Computed values

a Si dangling bond (backed by two Si and one O) near the interface of HfO2 on Si(001) (0.4 Å into the Si from interface 1, the upper (001) face of Si against HfO2, total charge -1, reaction: Si-H + H in a bond of the channel → bare Si + H2) was studied in r²SCAN (remark: one path at one site in one model; the bonds that change differ from those named; only H's modes are counted; the same calculation in HSE06 missed its lab check), where its change in forward barrier height due to zero-point energy, for hydrogen equals -0.164 eV, its ZPE(TS) − ZPE(initial state), D isotope equals -0.116 eV, its zero-point contribution to the barrier of the back reaction with hydrogen equals -0.123 eV, its zero-point vibrational energy correction to the reverse activation barrier, deuterium isotope equals -0.087 eV, its zero-point vibrational energy (ZPVE) correction to the energy of reaction, with H equals -0.041 eV and its ZPE(final state) − ZPE(initial state), D isotope equals -0.029 eV.